Calculated properties

| compound | symmetry | system | theory | remark | result |
|---|---|---|---|---|---|
| Bi3AsSe3Te3 | R3m | - | rVV10 | - | enthalpy of formation -0.24 eV/atom |
| K2HfWO6 | Fm-3m | - | GGA-PBEsol | - | volume 12.9 Å³ per atom |
| InAl5N6 | P31m | - | optB88-vdW | doubtful: it includes the strain energy of another functional's geometry | enthalpy of formation -1.44 eV/atom |
| ordered In0.2Ga0.8P0.4As0.6 | R3m | -1.2% biaxial strain in the (0001) plane | r²SCANh | - | volume 22.3 Å³ per atom |